We ran r²SCAN+rVV10 on the band of the antisymmetric Hf-O stretch of OH bonded to two Hf (mixed with the bend of OH bonded to two Hf; the higher in wavenumber of 2 such; one mode per cell) at the reacting site before the step O-HfCl3* + H2O → O-HfCl2(OH)* + HCl (earlier: HfCl4 binds at O-H and loses Cl as HCl) on a-HfO<sub>2</sub> terminated by OH at an areal density of 6.7 nm⁻² (1.2 nm² cell) (remark: one small patch, and a learned potential made the glass) and found that its ⟨d⟩ of the stretching bonds is 2.086 angstrom and its Cartesian interatomic force constant along the bond is 7.4 eV/Å².
We ran rev-vdW-DF2 on substitutional Pd at a lattice site 3.4 Å below the ferromagnetic Ni(100) surface and found that its z(Pd) − z(top atoms of clean surface) is -3.42 angstrom, its off-site relaxation distance of palladium is 0.03 angstrom, its nearest-neighbor Pd–Ni distance is 2.51 angstrom, its q<sub>Bader</sub>(Pd) is -0.31 e, its net change in the slab magnetic moment is -0.2 μB and its maximum relaxation distance of any host atom is 0.09 angstrom.
We ran r²SCAN on HSE06 geometries on the Zn-Zn pair (Zn<sub>Al</sub>–Zn<sub>Al</sub>) in w-AlN (charge 0, spin 1, about Cs symmetry, nucleus: Al with 4 N at 1.87 to 1.90 Å, 1.87 Å from the atom with the most spin, mean of 2 alike) (remark: sensitive to the k-mesh) and found that its aluminum-27 nuclear quadrupole coupling eQV_zz/h is 4.15 MHz and its atomic spin population (Voronoi partitioning) is -0.003 electrons.
We ran PBEsol ΔSCF on r²SCAN+rVV10 geometries on a Si atom (bonded to 2 Cl, and to N and Ti of the surface) of intact adsorbed SiCl2 on bare TiN (100) substrate (coverage 0.86 per nm²) (remark: its lab check passed, but had no case like this) and found that its E<sub>B</sub>(Si 2p3/2) (E<sub>F</sub> = 0, calibrated to one experimental line) is 101.15 eV.
When the Ca-Cl pair (Ca<sub>Al</sub>–Cl<sub>O</sub>) in α-Al<sub>2</sub>O<sub>3</sub> [R-3c, No. 167] (in its lowest form at each charge) is calculated with DD-r²SCAN (remark: not checked against measurements), the lowest eigenvalue of the elastic dipole tensor in charge state 0 (positive for lattice expansion) is 25.9 eV, the P<sub>2</sub> (q = 0), elastic dipole tensor eigenvalue with P<sub>1</sub> ≤ P<sub>2</sub> ≤ P<sub>3</sub> (positive for expansion) is 42.1 eV and the maximum eigenvalue of the elastic dipole tensor P<sub>ij</sub> for q = 0 (positive = expansive) is 46.9 eV.
When F on O's site next to Si on Ge's site in α-quartz GeO2 [P3121] (charge +1, C1 symmetry, local vibrational mode: the 2nd highest of 9) is calculated with r²SCAN (remark: may lie within the host's longitudinal optical band), the fraction of the mode's kinetic energy on an O atom 1.62 Å from the defect's Si (larger fraction of 2 such atoms) is 0.36, the fractional contribution to the mode's kinetic energy from the smaller contributor of 2 oxygen atoms 1.62 Å from the defect's silicon is 0.26, the KE(defect Si)/KE(mode) is 0.23 and the inclination to the c axis of the motion of the silicon atom in the defect is 80 degrees.
When a Zr atom (bonded to 6 O at 2.02 to 2.52 Å and 1 F at 2.12 Å; bonded to the added F; 1.4 Å into the orthorhombic Hf0.5Zr0.5O2 from the interface) at an O vacancy with added F (charge +1; 0.4 Å into the orthorhombic Hf0.5Zr0.5O2 from the interface) in a stack of orthorhombic Hf0.5Zr0.5O2(100) on amorphous SiO2 is calculated with r²SCAN ΔSCF on HSE06 geometries (remark: atoms' shifts narrowly missed their lab check; one small model of the interface; the alloy is an ordered stand-in), the Zr 3d core-level shift vs. the average line in pristine orthorhombic Hf<sub>0.5</sub>Zr<sub>0.5</sub>O<sub>2</sub> is 0.74 eV.
When outward P diffusion at stepped Ir(211) (1.4 P atoms/nm², from its most stable site up to 2.15 Å deep to that on the surface) is calculated with rev-vdW-DF2 (remark: not checked against measurements; a host atom moved far off its site; metastable, as a structure with a displaced host atom lies lower; the saddle leads to a state with a displaced host atom), the overall barrier height excluding zero-point energy is 0.11 eV, the zero-point vibrational energy (ZPVE) correction to the barrier height is -0.02 eV and the frequency factor at 300 °C is 6.9e+12 s⁻¹.
When a shorted capacitor of polar (Pca21) Hf0.5Zr0.5O2 (001) between N-ended TiN(111) electrodes (10 cation planes thick, ordered alloy, rock-salt TiN strained to fit the film, abrupt single-domain model, polarization counted from cubic fluorite, planes counted from the interface that the polarization points away from) is calculated with r²SCAN+rVV10 (remark: not checked against measurements; an electrode reconstructed), the layer-averaged cation Bader charge (cation layer 1) is 2.62 e, the layer-averaged cation Bader charge (cation layer 2) is 2.67 e, the layer-averaged cation Bader charge (cation layer 3) is 2.67 e, the layer-averaged cation Bader charge (cation layer 4) is 2.67 e, the layer-averaged cation Bader charge (cation layer 5) is 2.67 e and the layer-averaged cation Bader charge (cation layer 6) is 2.67 e.
When an O atom (neighbours Ga at 1.79 Å (which has 4 O), Ga at 1.87 Å (5 O), Ga at 1.99 Å (6 O)) in am-Ga<sub>2</sub>O<sub>3</sub> (defect-free, quenched sample 6) is calculated with r²SCAN (remark: not checked against measurements; a learned potential made the glass), the ΔE<sub>B</sub>(O 1s, initial state) with respect to the pristine-film O average is -0.14 eV.
When an O atom (bonded to 3 In and 1 Ga at 1.87 to 2.41 Å) in amorphous mixed oxide of indium, gallium and zinc in the atomic proportions 2:3:1 (defect-free, quenched sample 5) is calculated with HSE06 on r²SCAN geometries (remark: such values missed their lab check; a learned potential made the glass), the ¹⁷O quadrupolar coupling constant C_Q is 4.15 MHz.
We ran RPBE + transition-state theory with a kT/h prefactor on a Si dangling bond (backed by two Si and one O) near the interface of Al-doped HfO2/SiO2 on Si(001) (0.4 Å into the Si from interface 4, the lower (001) face of Si against SiO2, total charge 0, reaction: Si• + H2 → Si-H + H) (remark: one path at one site in one model; the released atom ends up bonded, not free; an end point may not be fully relaxed; more than one step, with one saddle converged; the path dips below its start; the reactants have a lower arrangement; the same calculation in HSE06 missed its lab check) and found that its lg(k<sub>f</sub>/s⁻¹), ZPE-corrected, at 125 °C is 4.1 and its lg(k<sub>f</sub>/s⁻¹), ZPE-corrected, at 400 °C is 7.9.
We ran LAK on r²SCAN geometries on an O atom (bonded to 2 In and 1 Ga; 3.20 Å from the defect) at an O vacancy (charge 0; the missing O was bonded to 3 In; nearest metals In at 1.7 Å, In at 2.1 Å, In at 2.5 Å, In at 3.1 Å and In at 3.1 Å) in amorphous mixed oxide of indium, gallium and zinc in the atomic proportions 4:1:1 (remark: such values missed their lab check; a learned potential made the glass; it may ionize in a larger cell) and found that its ¹⁷O quadrupolar coupling constant C_Q is 4.27 MHz.
When gaseous CF3CH=CF2 (name: 1,1,3,3,3-pentafluoropropene) is calculated with binary-encounter-Bethe (BEB) theory on G0W0 levels//ωB97X-D3(BJ) (remark: not checked against measurements), the total electron-impact ionization cross section at 100 eV is 10.7 Å², the total electron-impact ionization cross section at 200 eV is 9.76 Å², the total electron-impact ionization cross section at 500 eV is 6.44 Å² and the total electron-impact ionization cross section at 1000 eV is 4.10 Å².
We ran rev-vdW-DF2 on the band of the antisymmetric Hf-N stretch of N bonded to two C and Hf (mixed with the rock of CH3 bonded to N; symmetric N-C stretch of CH3 bonded to N; 2 modes per cell) at the reacting site after the step Ge-H* + Hf(NMe2)4 → Ge-Hf(NMe2)3* + HNMe2 on Ge(111) slab with a single H atom adsorbed on every top-layer atom (1.2 nm² cell) (remark: the product may have lower forms) and found that its ⟨d⟩ of the stretching bonds is 2.018 angstrom.
We ran r²SCAN on a Zn atom (bonded to 4 O; 2.63 Å from the defect) at an O vacancy with one H 4.1 Å away (charge -1; as H on metal; the missing O was bonded to 2 Ga and 1 Zn; the metals nearest to the vacant site are Zn at 1.3 Å, Ga at 1.4 Å, Ga at 2.5 Å, Ga at 3.3 Å and Ga at 3.7 Å) in amorphous gallium-zinc oxide (2:1 Ga:Zn) (remark: such values missed their lab check; a learned potential made the glass; metals trap two of the electrons; includes a lasting rearrangement of the glass) and found that its ⁶⁷Zn NQCC (C_Q) is 13.4 MHz and its EFG tensor asymmetry is 0.13.
When the band of the Ge-H stretch of GeH2 bonded to C and Si (the higher in wavenumber of 2 such; one mode per cell) at the reacting site after the step GeH3CH3(g) → GeH2CH3* + H* (at the two atoms of one dimer (bare Si and bare Si)) on silicon (001) (clean, 2x1 reconstruction) (2.4 nm² cell) is calculated with rev-vdW-DF2 (remark: the product may have lower forms), the ⟨d⟩ of the stretching bonds is 1.545 angstrom.
We ran rev-vdW-DF2 on a single Sb adatom on 4H-SiC(0001), with one H on each top Si atom (remark: not checked against measurements; it has partly or wholly broken a bond of the surface) and found that its ΔE<sub>ads</sub> from the free atom (negative = exothermic) is -1.236 eV.
We ran PBEsol on r²SCAN geometries on Ca diffusing by the vacancy mechanism in AlRh [Pm-3m, No. 221] (on Al's site, paired with a vacancy of Al) (remark: the same calculation in r2SCAN missed its lab check; an upper bound) and found that its activation energy for diffusion with a frozen-in vacancy concentration is 2.05 eV.
When an In atom (neighbours O at 2.08, 2.13 and 2.14 Å; nearest metal Zn at 2.78 Å; 2.48 Å from the defect) with the most spin in its sphere at an O vacancy holding one H (charge 0; as H on metal; the missing O was bonded to 1 In and 2 Zn; nearest metals Zn at 1.6 Å, In at 2.1 Å, In at 2.5 Å, Ga at 3.0 Å and Zn at 3.0 Å) in amorphous In-Ga-Zn oxide (In:Ga:Zn = 1:1:4) is calculated with LAK on r²SCAN geometries (remark: not checked against measurements; a learned potential made the glass; the isotropic part lacks core polarization; this form is never the stable one in HSE06), the isotropic hyperfine constant A<sub>iso</sub> of ¹¹⁵In is 7602 MHz, the smallest-magnitude eigenvalue of the In-115 hyperfine matrix is 7489 MHz, the ¹¹⁵In hyperfine coupling tensor principal component (intermediate in magnitude) is 7493 MHz and the principal ¹¹⁵In hyperfine coupling constant of greatest magnitude is 7824 MHz.
We ran RPBE ΔSCF on r²SCAN+rVV10 geometries on a C atom (bonded to H and 2 C, and to W of the surface; C-C 1.44 to 1.47 Å, C-surface W 2.19 Å; one of 2 alike) of intact adsorbed benzaldehyde on bare W(110) (coverage 0.88 per nm²) (remark: not checked against measurements) and found that its core-level C 1s binding-energy shift (relative to C bonded to H and 2 C in gaseous benzaldehyde, C-C 1.39 Å, after adding the adsorbate-free surface's work function) is -2.03 eV.
We ran PBEsol on r²SCAN geometries on a Si-for-Al substitution (Si<sub>Al</sub>) in AlSc [Pm-3m, No. 221] (rich limits set by the pure elements or spontaneous vacancies, ignoring other compounds) (remark: not checked against measurements) and found that its dissolution energy of Si from bulk Si (Sc-rich) is -1.06 eV and its dissolution energy of Si from bulk Si (Al-rich) is -0.13 eV.
When an ordered monolayer of the thiol C11H24OS (R-SH → RS* + ½ H2, R = 11-hydroxyundecyl) on bare Rh(111) substrate (4.6 molecules per nm², 2 per cell) is calculated with r²SCAN+rVV10 on rev-vdW-DF2 geometries (remark: this kind of calculation missed its lab check; such changes were mostly too negative), the work-function modification Δϕ due to the coating is -2.29 eV.
When the step along [011] on the (100) surface of Co [Fm-3m] (unreconstructed, one layer high, from the vicinal (11 -1 1) surface with terraces 13.5 Å wide) is calculated with r²SCAN+rVV10 on rescaled PBEsol geometries (remark: such dipoles came out smaller than the few measured ones), the electric dipole moment of one repeat length of step (positive for work function change ΔΦ < 0) is 0.014 D.